CH<sub>3</sub>CH(CH<sub>3</sub>)OH* dissociation to CH<sub>3</sub>CH(CH<sub>3</sub>)O* + H* at the (0001) surface of ruthenium; rev-vdW-DF2 (remark: not checked against measurements); reaction energy (each species adsorbed separately): -0.79 eV